According to HSE06 on r2SCAN geometries, an O atom (bonded to 2 In and 2 Zn at 1.98 to 2.36 Å) in amorphous oxide of In and Zn in the atomic ratio 1:2 (non-defective cell, melt-quench realization 1) (remark: such values missed their lab check; a learned potential made the glass) has a C_Q(¹⁷O) of 2.33 MHz.